Simulation summary

P at the Σ5 (210)[001] symmetric tilt grain boundary in fcc Cu, substituting for Cu, 3.5 solute atoms per nm²; DFT-r2SCAN (remark: the solute changed the boundary's structure); minimum P-Cu distance 2.30 Å; Bader charge of the P solute -0.65 e; normal expansion relative to the clean grain boundary -0.06 Å
P substituting for Cu at the (211) twin boundary in θ-CuAl2, solute concentration per unit boundary area: 2.71 nm⁻²; DFT-r2SCAN (remark: may include another fault beside the boundary); minimum P-Cu distance 2.34 Å; minimum P-Al distance 2.54 Å; Bader charge of the P solute -1.78 e; normal expansion relative to the clean grain boundary 0.02 Å